With r2SCAN+U, we obtain for monoclinic TiAmMnCaO6 (Pc) a ⟨V_Bader⟩(Ca) of 11.4 Å³, a ⟨V_Bader⟩(Mn) of 7.6 Å³, a ⟨V_Bader⟩(Am) of 16.5 Å³, a ⟨V_Bader⟩(Ti) of 6.7 Å³ and a ⟨V_Bader⟩(O) of 12.2 Å³.

Calculations on monoclinic ZrCu2Se2S (C2/m) with r2SCAN meta-GGA yield a bulk/shear modulus ratio of 2.24, a longitudinal speed of sound of 3.83 km/s, a shear wave velocity of 2.03 km/s, an average acoustic velocity of 2.26 km/s, a θD of 245 K and a minimum phonon thermal conductivity of 0.58 W/m·K.

Calculations on tetragonal Ag3F4 (I4/mmm) with r2SCAN meta-GGA yield a product of resistivity and electron mean free path along the least favourable axis of 24.9 ×10⁻¹⁶ Ω m² and a spin polarization P of the electric current of -95 %.

Calculations on rhombohedral In3CdNa3Cl8 (R-3m) with r2SCAN+rVV10 yield an n-type DOS effective mass of 0.61 mₑ, a conduction-band effective DOS at 300 K of 1.2e+19 cm^-3, an energy separation between the two lowest conduction bands of 0.63 eV, a hole effective mass of 1.5 mₑ, a valence band DOS mass of 3.6 mₑ and a 300 K effective density of valence-band states NV of 1.7e+20 cm^-3.

Calculations on Bi3Se4Br (C2/m) with r2SCAN+rVV10 yield an elastic constant C11 of 54.3 GPa, an elastic constant C12 of 26.9 GPa, an elastic constant C13 of 19.1 GPa, an elastic constant C22 of 79.6 GPa, an elastic constant C23 of 17.3 GPa and an elastic constant C33 of 60.6 GPa.

Calculations on orthorhombic CuLaBaS3 (Cmcm) with r2SCAN+rVV10 shifted to the HSE06 gap yield a refractive index na at 589 nm of 2.59, a refractive index for 589 nm light polarised parallel to the b-axis of 2.49 and a refractive index along the c axis at 589 nm of 2.58.

Calculations on monoclinic Y4N2S3 (C2/c) with r2SCAN meta-GGA yield a mean net atomic charge of Y from Bader analysis of 2.01 e, a mean net atomic charge of N from Bader analysis of -1.84 e and a mean net atomic charge of S from Bader analysis of -1.45 e.

Calculations on monoclinic U2MnCs2Te6 (C2/m) with r2SCAN+rVV10 yield a ΔHf of -1.03 eV/atom.